Calculated properties

1. an isolated pair of neutral Hf and Ta atoms, lowest electronic state found, relative to the separate atoms: scalar-relativistic ωB97M-V (remark: not checked against measurements) interaction energy ΔE_int at 0.9 Å 433.8 eV, interaction energy ΔE_int at 1 Å 256.6 eV
2. BaCd2 (No. 74), r2SCAN-optimized geometry with lattice parameters a < b < c: PBEsol + Boltzmann transport with a constant relaxation time (remark: the same calculation in r2SCAN missed its lab check on Hall coefficients for a constant mean free path; the mean Hall coefficient's sign depends on the scattering that is assumed) ordinary low-field Hall coefficient RH for B ∥ a at 295 K (negative for electrons) -0.779 ×10⁻¹⁰ m³/C, weak-field ordinary Hall coefficient at 295 K with the magnetic field along the b axis 13.3 ×10⁻¹⁰ m³/C, weak-field ordinary Hall constant at 295 K for a c-axis field (positive if hole-like) 2.57 ×10⁻¹⁰ m³/C, ordinary Hall effect (OHE) coefficient averaged over orientations at 295 K (weak field, negative for electrons) 5.04 ×10⁻¹⁰ m³/C
3. aqueous conversion of [Zn(C5H8NO2)(H2O)4]⁺ (octahedral, singlet, ligand bound by 1 amine N and 1 carboxyl O) to [Zn(C5H8NO2)(H2O)3]⁺ (trigonal bipyramidal, singlet, ligand bound by 1 amine N and 1 carboxyl O), balanced by liquid water; ligand, in any protonation state: L-prolinate: ωB97M-V/SMD//B3LYP-D4 with no outer waters (remark: not checked against measurements) ΔG°(25 °C) 3.2 kJ mol⁻¹
4. β-Si3N4(0001) with 6.0 OH/nm² and 6.0 NH/nm², reaction O-H* + Ru(tmm)(CO)3 → O-Ru(CO)3(tmm·H)* (Ru(tmm)(CO)3 = tricarbonyl(trimethylenemethane)ruthenium) at a full inhibitor layer of (dimethylamino)trimethylsilane (bound by SiMe3(NMe2) + H* → SiC3H9* + C2H7N; 2.0 per nm²), less one molecule per cell,, 1.50 nm² slab cell, gas phase at 10 Pa: transition-state theory on rev-vdW-DF2//r²SCAN+rVV10 (remark: not checked against measurements; the product can fall back, so it assumes a further step that takes 1 s; the slab has a lower form; with estimated vibrations) lg(r_net / s⁻¹) per site, competing pathways excluded, T = 150 °C -10.6, lg(r_net / s⁻¹) per site, competing pathways excluded, T = 250 °C -11.1, lg(r_net / s⁻¹) per site, competing pathways excluded, T = 350 °C -11.5
5. O vacancy with added 2 H near the interface of amorphous SiO2 on amorphous InGaZnO4 (model 2), depth in a-SiO2 = 5.7 Å, relative to interface 1: hybrid DFT (HSE06) (remark: one site in one model; not checked against measurements) interstitial-H binding energy (positive if bound) relative to 2 separate H_i 5.0 Å into amorphous SiO2, Fermi energy at the a-InGaZnO4 CBM 1.57 eV
6. Al/Ir-terminated IrAl(110) with adsorbed cyclo-CCCH2CHCHCCHCH: rev-vdW-DF2 (remark: this method missed its lab check) formation energy w.r.t. CH4(g) + H2(g) 9.08 eV
7. SiHBr(ads) → SiH(ads) + Br(ads) on Si-terminated C54-phase TiSi2(111): rev-vdW-DF2 length of the breaking Si-Br bond in the transition state 3.06 angstrom, transition-state imaginary-mode wavenumber with immobile slab atoms, sign dropped 78 1/cm, net Bader charge on the adsorbate in the activated complex -0.59 e, ΔE_ZPE‡ for the forward reaction -0.03 eV
8. atomic Al adsorbed on Ir(111) precovered with 11.6 Al per nm², 1.03 nm² cell: rev-vdW-DF2 (remark: the surface itself rearranges; the layer rearranges into a higher form than its reference, and a lower one may exist; the search may have missed a lower arrangement of the layer) shortest Al-Ir distance (adsorbate Al, surface Ir) 2.51 angstrom, shortest Al_ads–Al_surf distance 2.75 angstrom
9. Si-site vacancy at the Si-terminated surface of the CsCl-type RuSi(210) slab, lowest-energy termination, no surface reconstruction: DFT-PBEsol (remark: not checked against measurements; this ideal face wouldn't be stable in equilibrium) effective formation energy, measured from the perfectly stoichiometric bulk crystal at 300 °C 0.34 eV
10. C2 adsorbed on the Si-terminated TaSi2(10-12) surface: rev-vdW-DF2 (remark: this method missed its lab check) formation energy w.r.t. CH4(g) + H2(g) 3.28 eV
11. perovskite SrTiO3 with 1 Mg for Ti and 2 La for Sr in 4 formula units, lowest arrangement found, stress-free, space group P1: HSE06 on r²SCAN+rVV10 geometries (remark: not checked against measurements) calculated VBM–CBM gap 3.65 eV
12. InGaZnO4 (amorphous, quench rate = 3 K/ps), O vacancy (charge +1; the missing O was bonded to 2 In and 1 Zn; nearest metals In at 2.0 Å, In at 2.1 Å, Zn at 2.1 Å, Ga at 2.9 Å and Zn at 3.4 Å): LAK on r²SCAN geometries (remark: not checked against measurements; a learned potential made the glass; this form is never the stable one in HSE06) rms width of the whole ESR spectrum from In, Ga and H hyperfine coupling 346.5 mT, rms EPR linewidth ΔB_rms (whole pattern, In, Ga and H hyperfine structure, top-contributing nucleus left out) 92.6 mT, participation ratio (PR) of the spin density as a fraction of a roughly 170-atom cell 0.052
13. the reaction Ru(Me-amd)* → Ru(CH3NC(CH3)NCH2)* + H* on Al-terminated RuAl(100), Me-amd: N,N'-dimethylacetamidinate: optB88-vdW//rev-vdW-DF2 (remark: the same calculation in rev-vdW-DF2 missed its lab check; the barrier may be too low, as DFT didn't follow the whole path) energy barrier for the surface reaction from the adsorbed initial state 1.03 eV
14. a Si dangling bond (backed by two Si and one Ge) near the interface of SiO2 on Si0.5Ge0.5(001) strained to Si, 0.8 Å into the Si0.5Ge0.5 from interface 2, total charge 0, reaction: Si• + HF → Si-F + H: LC-ωPBE (remark: one path at one site in one model; the bonds that change differ from those named; the released atom ends up bonded, not free; not checked against measurements) forward barrier height 1.36 eV, reverse reaction barrier 1.97 eV, reaction energy -0.60 eV
15. aqueous cleavage of the Si-C bond of Si(OH)3-CH2Cl (a cluster model of a low-k film, as made or after a plasma) by water, pure water, 3 explicit water molecules added, via the associative pathway: LC-ωPBE-D3(BJ)/SMD//B3LYP-D4 (remark: this method missed its lab check; the change with temperature is unreliable) per-bond log10 TST rate (rate in s⁻¹) in water alone at T = 80 °C -15.8, per-bond log10 TST rate (rate in s⁻¹) in water alone at T = 160 °C -12.2
16. reaction Ru(EtCp)(dmpd)* → Ru(CH3C(CH2)CC(CH2)CH3)(EtCp)* + H* on Ru(10-11), dmpd: 2,4-dimethylpentadienyl: harmonic transition-state theory on rev-vdW-DF2 (remark: this method missed its lab check on barriers) log10 of the forward rate coefficient in s⁻¹ at 200 °C 6.5, log10 of the forward rate coefficient in s⁻¹ at 300 °C 7.9, log10 of the forward rate coefficient in s⁻¹ at 400 °C 8.9, log10 of the site-normalized backward rate constant in s⁻¹ at unit coverages, 300 °C -20.7, log10 γ at 300 °C, γ = reaction probability per gas-surface collision 0.0
17. a-InGaZnO (In:Ga:Zn = 2:2:1), O atom (neighbours In at 2.08 Å (which has 6 O), In at 2.13 Å (5 O), In at 2.14 Å (6 O), In at 2.55 Å (6 O); 2.46 Å from the defect) at interstitial H (charge -1; as H on metal; nearest metals In at 1.9 Å, In at 2.0 Å, Ga at 2.8 Å, Ga at 3.0 Å and In at 3.3 Å): LAK on r²SCAN geometries (remark: such values missed their lab check; a learned potential made the glass; usually not the lowest form at this charge) C_Q(¹⁷O) 2.66 MHz, electric field gradient asymmetry parameter 0.25
18. amorphous Ga2O3, Ga atom (bonded to 4 O; 2.68 Å from the defect) at interstitial H (charge +1; as a hydroxyl; nearest metals Ga at 2.4 Å, Ga at 2.4 Å, Ga at 2.7 Å, Ga at 2.7 Å and Ga at 2.7 Å): DFT (r2SCAN) (remark: such values missed their lab check; a learned potential made the glass) ⁷¹Ga QCC (C_Q) -11.8 MHz, electric field gradient asymmetry parameter 0.62
19. Si on Mo's site in a stack of monoclinic HfO2(010) between Mo(110) electrodes with 5.6 more O per nm², in the electrode's outer plane at interface 1, at a site bonded to 9 Mo + 2 O, 9.4×10¹³ per cm²: DFT (r2SCAN) (remark: one site in one model; includes another atom's leaving its site) shortest interatomic distance from the Si atom to a bonded neighbor, Mo 2.47 angstrom, net Bader charge of the Si atom -0.44 e
20. free-standing Al2O3(100) (θ parent phase, C2/m, thickness of 6 cation layers), indexing cell 11.8 × 2.9 × 5.6 Å, surface cell 2×1, H2O coverage per face: 2 per 33 Å²: LDA on r²SCAN+rVV10 geometries (remark: not checked against measurements) energy above the bulk α polymorph (corundum, R-3c) plus free H2O at 0 K 96.1 meV per cation, energy of the crystal that it was cut from relative to the bulk α (corundum, R-3c) phase 127.8 meV per cation
21. wz-GaN:Zn,Si with 4.17% Zn and 4.17% Si as percentages of all cation sites, zero external stress, single Ga44Zn2Si2N48 SQS cell, concerted ferroelectric switching via layered hexagonal geometry: DFT (r2SCAN) (remark: not checked against measurements) polarization reversal barrier 492.1 meV per formula unit, energy difference between the reversed and initial states at fixed dopant positions 0.2 meV per formula unit, ½ΔP on switching, c-axis component 134.3 μC/cm2
22. Hf3Ni7 (No. 2), r2SCAN-optimized geometry with lattice parameters a < b < c: r²SCAN + Boltzmann transport with a constant mean free path (remark: this method missed its lab check; the bands' parts of the mean Hall coefficient nearly cancel, so unequal scattering could change even its sign) apparent carrier conc. n_Hall at 295 K (from magnitude of avg. RH) 4.46 ×10²² cm⁻³, Hall mobility per nm of mean free path at 295 K 0.651 cm²/(V s)
23. m-hafnium(IV) oxide, interstitial N atom, spin-polarized, total moment 0 μB at charge state -1 and 1 μB at charge state -2: DFT (r2SCAN) (remark: one charge is never the lowest (negative U); one vibration describes it poorly; the host also self-traps holes; such barriers missed their lab check, and real ones can be far lower) Eb,p (classical, CC diagram, q = -2 before capture) 0.21 eV
24. Hf0.5Zr0.5O2 in the tetragonal P42/nmc structure with Ba replacing 3.12% of the cations, charge-balanced by vacancies on 1.56% of the O sites, -3% biaxial strain relative to the polar phase's (111) plane, lowest-energy orientation for this phase, one Zr16Hf15BaO63 SQS cell: r²SCAN+rVV10 (remark: the tetragonal cell is distorted, and is tetragonal only on average) mean BEC of Ba 2.81 e, mean BEC of Hf 5.09 e, mean BEC of Zr 5.22 e, mean BEC of O -2.58 e
25. the (21-33) twin boundary in WC-type TaN: DFT-PBEsol (remark: not checked against measurements; a lower structure may exist; the cut leaves faces that lie above the crystal's plain ones) work of separation 4.27 J m⁻²
26. Si-F hydrolysis of Si(OSiH3)3-F (fluorinated SiO2 cluster model, aqueous, NH3-assisted), plus 3 explicit H2O, etchant conc. 1 M, proceeding associatively: ωB97M-V/SMD//B3LYP-D4 (remark: this method missed its lab check) E_elec(PC) rel. to isolated reactants -70.0 kJ mol⁻¹
27. transition state of the gas-phase reaction Si(CH3)3(NHSi(CH3)3) + Si(OH)(OSiH3)3 → Si(CH3)3(OSi(OSiH3)3) + Si(CH3)3(NH2), singlet path; second reactant: a molecular model of a lone silanol; surface modeled: silica: ωB97X-D3(BJ) r(Si–N) for the bond being broken 1.89 angstrom, Mayer bond order of the breaking Si–N bond 0.78, r(H–O) for the bond being broken 1.72 angstrom, Mayer bond order of the breaking H–O bond 0.10, interatomic distance R(Si-O) of the incipient bond 2.29 angstrom, Mayer bond order of the forming Si-O bond 0.31
28. a-SiOₓ (x = 1.5, Si44O66 model), reaction Si-Si + HF → Si-F + H-Si of one molecule with one Si-Si bond, minimum over the sampled bonds of this type: PBE0-D3(BJ) on r²SCAN+rVV10 geometries (remark: barely checked against measurements; the glass is a bond-switching model; probably about 0.2 eV too low, to judge by coupled cluster on molecules) E(TS) − E(free molecule) − E(empty glass) 0.84 eV
29. BuNH2 adsorbed on bare RuO2(110), molecular adsorbate, areal density 0.85 nm⁻²: rev-vdW-DF2 (remark: the same calculation in r2SCAN+rVV10 missed its lab check) Ead (negative values indicate attraction to the surface) -2.43 eV
30. CoAl(110)/Pca2_1-Hf0.5Zr0.5O2(001)/CoAl(110) heterostructure under short-circuit boundary conditions, 8 cation planes thick, ordered alloy, CsCl-type CoAl strained to fit the film, abrupt single-domain model, polarization counted from cubic fluorite, polarized from bottom to top, with one O moved from the film's outermost layer into the electrode at the bottom interface, one per 79 Å², neutral cell, planes counted from the interface that the polarization points away from: r²SCAN+rVV10 (remark: not checked against measurements; the electrode is strained by up to 6.9%) LDOS at EF (cation plane 1) 0.057 per eV per cation, LDOS at EF (cation plane 2) 0.0033 per eV per cation, LDOS at EF (cation plane 3) 0.00017 per eV per cation, LDOS at EF (cation plane 4) 1.4e-05 per eV per cation, LDOS at EF (cation plane 5) 2.8e-05 per eV per cation, LDOS at EF (cation plane 6) 0.00039 per eV per cation
31. homogeneous gas-phase silylation step VOCl3 + SiH4 → VO(SiH3)Cl2 + HCl: CCSD(T)//ωB97X-D3(BJ) (remark: not checked against measurements; its basis overbinds saddles with such heavy atoms, so the barrier is probably too low) 298 K activation enthalpy for the singlet channel measured from the separated-reactant asymptote 153.3 kJ mol⁻¹
32. interstitial hydrogen in a monoclinic HfO2(001) stack between Ti3AlC(001) electrodes, electrode side of interface 1, 4.1 Å from the interface, 7.5×10¹³ /cm²: LAK (remark: one site in one model; only its sign was checked against measurements) ΔΦB,n (> 0 when the effective work function increases) 0.00 eV